Computed values

Within HSE06 hybrid DFT, the (010) surface plane of YSc3(BO3)4 (space group P-1) (top layer O, then O and Sc2B2O2, from the bulk band edges) is found to have a conduction band minimum below the vacuum level of 2.03 eV. Within HSE06 hybrid DFT, the (110) surface plane of Hg2CdZnS4 (space group I-42m) (top layer S, then 2 Hg, from the bulk band edges) is found to have a conduction band minimum below the vacuum level of 5.16 eV. Within HSE06 hybrid DFT, the (101) surface plane of AgCuIn2Se4 (space group I-4) (top layer Se, then In, Se and In, from the bulk band edges) is found to have a conduction band minimum below the vacuum level of 5.00 eV. Within HSE06 hybrid DFT, the (10-11) surface plane of ordered Ba0.5Ca0.5As (space group P-6m2) (top layer a half-occupied layer of As, then Ba, from the bulk band edges) is found to have a conduction band minimum below the vacuum level of 3.21 eV.